* one additional F atom incorporated in an amorphous Ti47N33O20 matrix, single cell, lowest-energy site, Ti neighbors at 2.07, 2.15 and 2.17 Å: DFT-r2SCAN (remark: a most stable site has a host atom moved to another place, and a lower one may have been missed; a learned potential made the glass) lowest of the three normal-mode frequencies of fluorine in a rigid host 244 cm⁻¹, F local vibrational mode (LVM) frequency (middle of three, fixed host) 293 cm⁻¹, wavenumber of the highest of three localised fluorine modes in a rigid host 382 cm⁻¹